DFT results

PBEsol ΔSCF on r2SCAN+rVV10 geometries gives a surface Zn atom (bonded to 3 O, and to Cl of the adsorbate; 1.6 Å below the adsorbate-free surface's top heavy atom) beside reacted MoO2Cl2 (split into ClHMoO3 (with OH from the slab, with no bond to the surface) and Cl (on Zn)) on hydroxylated wurtzite ZnO(10-10) slab with surface densities of 3.0 terminal OH, 3.0 bridging OH and 3.0 H2O per nm² (adsorbed at an areal density of 0.75/nm²) (remark: its lab check passed, but had no case like this; other products may be lower) a Zn 2p3/2 binding energy shift relative to the substrate peak of 0.56 eV.